Computed values

Q: What does a mean-field microkinetic model on optB88-vdW//rev-vdW-DF2 (worse than guessing on published processes) give for thermal ALD of TiSi2 on Si-terminated C49-TiSi2(021) (axes a < c < b) from Ti(N(CH3)2)3Cp, then SiH4, then H2 (doses: 10 Pa for 2 s then 100 Pa for 10 s then 100 Pa for 10 s, with 5 s purges) (remark: this model missed its lab check; the model has no sink for the precursor's carbon, so any that stays limits growth; no growth of TiSi2, with solid SiC favoured; that may be false, as this functional puts deposition too far uphill)?
A: The net Si atom uptake per ALD cycle at 200 °C is 0.00 atoms/nm², the net Ti atom uptake per ALD cycle at 200 °C is 0.00 atoms/nm², the net Si atom uptake per ALD cycle at 300 °C is 0.00 atoms/nm², the net Ti atom uptake per ALD cycle at 300 °C is 0.00 atoms/nm², the net Si atom uptake per ALD cycle at 400 °C is 0.00 atoms/nm² and the net Ti atom uptake per ALD cycle at 400 °C is 0.00 atoms/nm².